DFT results

- 4H-SiC, point defect Li_Si, 4H polytype, quasi-cubic (k) Si site, charge -3, no free-carrier scattering, 1e20 defects/cm³, averaged over directions: PBEsol (partly with r2SCAN force constants) + T-matrix and Boltzmann transport (remark: the same calculation in r2SCAN missed its lab check on dopants that give free carriers; the defect's scattering is probably a little low) relative reduction in κ_ph (300 K) 38 %, defect contribution to the thermal resistivity at 300 K 1.4 m K/kW